Calculated properties

Within DFT-PBEsol, Mg₂Cd₄SeTe₅ (space group P3m1) is found to have an enthalpy of formation of -0.6 eV per atom.